First-principles data

time-dependent LDA predicts that ilmenite-type NaMgCl3 has an energy of the dominant peak in the electron energy-loss spectrum from time-dependent DFT of 19.2 eV. time-dependent LDA gives LiAlP2S6 (R3, #146) an energy of the dominant peak in the electron energy-loss spectrum from time-dependent DFT of 19.7 eV. time-dependent LDA gives B2 IrAl an energy of the dominant peak in the electron energy-loss spectrum from time-dependent DFT of 24.5 eV. time-dependent r2SCAN gives chrysoberyl (BeAl2O4) an energy of the dominant peak in the electron energy-loss spectrum from time-dependent DFT of 26.3 eV. time-dependent LDA predicts that Re2TcB4C (P-6m2, #187) has an energy of the dominant peak in the electron energy-loss spectrum from time-dependent DFT of 28.4 eV. time-dependent LDA predicts that K2LiAlCl6 (Fm-3m) has an energy of the dominant peak in the electron energy-loss spectrum from time-dependent DFT of 22.8 eV. time-dependent r2SCAN predicts that ZrRu3B (Pm-3m, #221) has an energy of the dominant peak in the electron energy-loss spectrum from time-dependent DFT of 23.5 eV. time-dependent LDA predicts that Cr2N (P-31m, #162) has an energy of the dominant peak in the electron energy-loss spectrum from time-dependent DFT of 25.1 eV.